Computed values

Task: estimate the DFT (PBE) result for Sc3AlO6 in Cm.
Answer: avg. 1NN shell distance (Sc site) 2.101 Å

Task: estimate the DFT (LDA) result for Nb2S5 in I4/mmm (at 7.5 gigapascals).
Answer: density of states within about 0.2 eV of the Fermi energy 0.378 states/eV per atom

Task: estimate the DFT (PBEsol) result for RhCo2 in P-3m1.
Answer: atomic volume 11.7 Å³/atom

Q: What does rev-vdW-DF2 give for YSc2N3 in I4/mmm (+1.6% isotropic strain within the (001) plane)?
A: The strain energy per atom is 7.472 meV per atom and the avg. in-plane stress (+ = tension) is 5.833 GPa.

Q: What does PET-MAD-S 1.6+D3(BJ) (machine-learned potential) give for In7NP6 in Imm2?
A: The E_form is -0.28 eV per atom.

Task: estimate the DFT (r2SCAN) result for Mg5STe4 in R3m.
Answer: mass per unit volume 3.523 g/cm^3, avg. NN distance rNN 2.684 Å, lattice parameter a 4.450 Å, lattice constant c 54.76 Å and average of the 4 shortest interatomic distances from the Mg site 2.733 Å

Task: estimate the DFT (PBEsol) result for TiNi15Al4 in P4/mmm (-0.75% isotropic strain within the (110) plane).
Answer: atomic volume 10.8 Å³/atom

Task: estimate the optB88-vdW result for Ta2O5 in C2/m (-1.5% isotropic strain within the (001) plane) (remark: doubtful).
Answer: directional harmonic mean hole mass ⟨1/mh*⟩⁻¹ 1.296 m_e

Q: What does revTPSS give for SnPb4SeTe4 in R3m (remark: doubtful: it includes the strain energy of another functional's geometry)?
A: The E_form is -0.41 eV per atom.

Task: estimate the DFT (LDA) result for ordered MnHf0.5Ti0.5O3 in R3 (+1% isotropic strain within the (0001) plane).
Answer: strain perpendicular to the (0001) plane -1.029 %

Task: estimate the DFT (PBEsol) result for Li7Mn4CoO12 in C2 (remark: not the ground state).
Answer: largest atomic spin magnetic moment 3.452 μ_B

Task: estimate the MACE-MPA-0 (machine-learned potential) result for PbZnSeTe in R3m (remark: without LO-TO splitting).
Answer: highest-frequency Γ mode without LO–TO splitting 183 cm-1

Task: estimate the DFT (PBEsol) result for a freestanding sheet of ordered AlTe0.5Se0.5 (in-plane εxx = εyy = +2%).
Answer: strain energy per atom 6.245 meV per atom and average in-plane stress σ2D (+ tensile, − compressive) 1.516 N/m

Q: What does AM05 give for chalcopyrite ZnGeP2?
A: The directional harmonic mean hole mass ⟨1/mh*⟩⁻¹ is 0.192 m_e.
In the lab, it shows a hole mass of 0.5 m_e (chalcopyrite).

Task: estimate the DFT (PBEsol) result for MnFeNi2 in Pmmm (+0.8% isotropic strain within the (001) plane) (remark: not the ground state).
Answer: longest Fe–neighbour distance in the first coordination sphere 2.492 Å and strain perpendicular to the (001) plane -0.380 %

Task: estimate the DFT (LDA) result for YNbCoAu in Amm2 (+1.5% axial strain in the [001] direction).
Answer: density of states within about 0.2 eV of the Fermi energy 0.537 states/eV per atom and average vF 3.432 10⁵ m/s